Calculated properties

Compound  System  Method  Remark  Result
layered hexagonal (held flat) AlN with Ge on 12.5% of the cation sites and compensating vacancies on 4.17% of the cation sites  stress-free, one quasi-random Al40Ge6N48 cell  r2SCAN+rVV10  -  Bader charge of Al (average) 2.53 e; Bader charge of Ge (average) 2.16 e; Bader charge of N (average) -2.38 e
zinc- and silicon-codoped wurtzite AlN, with 16.7% and 16.7% of cation sites occupied, respectively  (0001)-oriented film at -2% biaxial strain, single Al32Zn8Si8N48 special quasirandom structure  r2SCAN+rVV10  -  Bader charge of Al (average) 2.50 e; Bader charge of Zn (average) 1.11 e; Bader charge of Si (average) 3.16 e; Bader charge of N (average) -2.38 e
layered hexagonal AlN alloyed with Gd (8.33% of the cation sublattice), flat layers imposed  film constrained in plane to the (0001) net of the wurtzite phase, equibiaxial strain +1%, alloy modeled by one Al44Gd4N48 SQS  r2SCAN+rVV10  -  Bader charge of Al (average) 2.52 e; Bader charge of Gd (average) 1.83 e; Bader charge of N (average) -2.46 e
polar Pca2₁ phase of HfO2 with 6.25 cat.% Al and compensating vacancies on 1.56% of O sites  film constrained in plane to the (001) net of the polar phase, biaxially strained by +3%, own lowest-energy orientation, alloy modeled by one Hf30Al2O63 SQS  r2SCAN+rVV10  -  Bader charge of Al (average) 2.59 e; Bader charge of Hf (average) 2.73 e; Bader charge of O (average) -1.38 e
B-doped zinc-blende AlN (2.08% of cations replaced)  fully relaxed Al47BN48 supercell, one special quasi-random structure  r2SCAN+rVV10  -  Bader charge of Al (average) 2.49 e; Bader charge of B (average) 2.18 e; Bader charge of N (average) -2.49 e
Al-doped polar orthorhombic (Pca2_1) Hf0.5Zr0.5O2 with Al on 6.25% of cation sites, compensating vacancies on 1.56% and uncompensated vacancies on 3.12% of the O sites  fully relaxed Hf15Zr15Al2O61 supercell, one special quasi-random structure  r2SCAN+rVV10  -  Bader charge of Al (average) 2.59 e; Bader charge of Hf (average) 2.68 e; Bader charge of Zr (average) 2.57 e; Bader charge of O (average) -1.38 e
zinc blende AlN with Mg on 4.17% of the cation sites and O on 4.17% of the anion sites  stress-free, one quasi-random Al46Mg2N46O2 cell  r2SCAN+rVV10  -  Bader charge of Al (average) 2.49 e; Bader charge of Mg (average) 1.69 e; Bader charge of N (average) -2.49 e; Bader charge of O (average) -1.78 e
antipolar Pbca phase of Hf0.5Zr0.5O2 with 12.5% of the cations replaced by Al, another 6.25% by Ti and 3.12% of the O atoms removed for charge compensation  fully relaxed Hf13Zr13Al4Ti2O62 supercell, one special quasi-random structure  r2SCAN+rVV10  -  Bader charge of Al (average) 2.59 e; Bader charge of Hf (average) 2.72 e; Bader charge of Zr (average) 2.68 e; Bader charge of Ti (average) 2.33 e; Bader charge of O (average) -1.38 e
wurtzite AlN with Mg on 8.33% of the cation sites and Si on 8.33% of the cation sites  (0001) film at +2% biaxial strain, one quasi-random Al40Mg4Si4N48 cell  r2SCAN+rVV10  -  Bader charge of Al (average) 2.50 e; Bader charge of Mg (average) 1.70 e; Bader charge of Si (average) 3.12 e; Bader charge of N (average) -2.48 e
Mg/O co-substituted zinc-blende Al0.67Sc0.33N with cation-site Mg and anion-site O fractions of 8.33% and 8.33% respectively  fully relaxed Al28Sc16Mg4N44O4 supercell, one special quasi-random structure  r2SCAN+rVV10  -  Bader charge of Al (average) 2.48 e; Bader charge of Sc (average) 1.87 e; Bader charge of Mg (average) 1.70 e; Bader charge of N (average) -2.27 e; Bader charge of O (average) -1.63 e
NaCl-type Al0.75Sc0.25N with La substituting 2.08% of the cations  fully relaxed Al35Sc12LaN48 supercell, one special quasi-random structure  r2SCAN+rVV10  -  Bader charge of Al (average) 2.52 e; Bader charge of Sc (average) 1.89 e; Bader charge of La (average) 1.73 e; Bader charge of N (average) -2.35 e
layered hexagonal (held flat) AlN with Zn on 25% of the cation sites and Ta on 12.5% of the cation sites  stress-free, one quasi-random Al30Zn12Ta6N48 cell  r2SCAN+rVV10  -  Bader charge of Al (average) 2.52 e; Bader charge of Ta (average) 2.55 e; Bader charge of Zn (average) 1.15 e; Bader charge of N (average) -2.18 e
wurtzite AlN with Mg on 16.7% of the cation sites and Zr on 16.7% of the cation sites  stress-free, one quasi-random Al32Mg8Zr8N48 cell  r2SCAN+rVV10  -  Bader charge of Al (average) 2.49 e; Bader charge of Mg (average) 1.69 e; Bader charge of Zr (average) 2.29 e; Bader charge of N (average) -2.33 e
(Ca, Ta) co-doped layered hexagonal AlN with 33.3% Ca and 16.7% Ta on the cation sites, layers held flat  fully relaxed Al24Ca16Ta8N48 supercell, one special quasi-random structure  r2SCAN+rVV10  -  Bader charge of Al (average) 2.48 e; Bader charge of Ta (average) 2.51 e; Bader charge of Ca (average) 1.42 e; Bader charge of N (average) -2.13 e
cubic zinc-blende AlN with 25% of the cations substituted by Zn and 8.33% by W  fully relaxed Al32Zn12W4N48 supercell, one special quasi-random structure  r2SCAN+rVV10  -  Bader charge of Al (average) 2.49 e; Bader charge of Zn (average) 1.09 e; Bader charge of W (average) 2.49 e; Bader charge of N (average) -2.14 e
Nd-doped wurtzite AlN with Nd on 33.3% of cation sites  fully relaxed Al32Nd16N48 supercell, one special quasi-random structure  r2SCAN+rVV10  -  Bader charge of Al (average) 2.47 e; Bader charge of Nd (average) 1.83 e; Bader charge of N (average) -2.26 e
layered hexagonal Al0.67Sc0.33N alloyed with Ga (16.7% of the cation sublattice), flat layers imposed  film constrained in plane to the (0001) net of the wurtzite phase, equibiaxial strain +1%, alloy modeled by one Al24Sc16Ga8N48 SQS  r2SCAN+rVV10  -  Bader charge of Al (average) 2.51 e; Bader charge of Sc (average) 1.86 e; Bader charge of Ga (average) 1.69 e; Bader charge of N (average) -2.16 e
polar orthorhombic (Pca21) ZrO2 with Al on 6.25% of the cation sites, Gd on 6.25% of the cation sites and compensating vacancies on 3.12% of the O sites  stress-free, one quasi-random Zr28Al2Gd2O62 cell  r2SCAN+rVV10  a more distorted form of the stress-free polar phase is lower  Bader charge of Al (average) 2.59 e; Bader charge of Zr (average) 2.68 e; Bader charge of Gd (average) 2.19 e; Bader charge of O (average) -1.36 e
La-doped wurtzite AlN with La on 8.33% of cation sites  (0001)-oriented film at 0% biaxial strain, single Al44La4N48 special quasirandom structure  r2SCAN+rVV10  -  Bader charge of Al (average) 2.49 e; Bader charge of La (average) 1.81 e; Bader charge of N (average) -2.44 e
zinc- and zirconium-codoped wurtzite AlN, with 4.17% and 4.17% of cation sites occupied, respectively  fully relaxed Al44Zn2Zr2N48 supercell, one special quasi-random structure  r2SCAN+rVV10  -  Bader charge of Al (average) 2.50 e; Bader charge of Zn (average) 1.09 e; Bader charge of Zr (average) 2.31 e; Bader charge of N (average) -2.43 e
NaCl-type Al0.67Sc0.33N with Y substituting 12.5% of the cations  fully relaxed Al26Sc16Y6N48 supercell, one special quasi-random structure  r2SCAN+rVV10  -  Bader charge of Al (average) 2.50 e; Bader charge of Sc (average) 1.89 e; Bader charge of Y (average) 1.96 e; Bader charge of N (average) -2.23 e
wurtzite AlN with Sc on 8.33% of the cation sites  stress-free, one quasi-random Al44Sc4N48 cell  r2SCAN+rVV10  -  Bader charge of Al (average) 2.50 e; Bader charge of Sc (average) 1.89 e; Bader charge of N (average) -2.45 e
Er-doped wurtzite AlN with Er on 8.33% of cation sites  fully relaxed Al44Er4N48 supercell, one special quasi-random structure  r2SCAN+rVV10  -  Bader charge of Al (average) 2.50 e; Bader charge of Er (average) 1.90 e; Bader charge of N (average) -2.45 e
wurtzite AlN with Lu on 16.7% of the cation sites  (0001) film at +2% biaxial strain, one quasi-random Al40Lu8N48 cell  r2SCAN+rVV10  -  Bader charge of Al (average) 2.49 e; Bader charge of Lu (average) 1.95 e; Bader charge of N (average) -2.40 e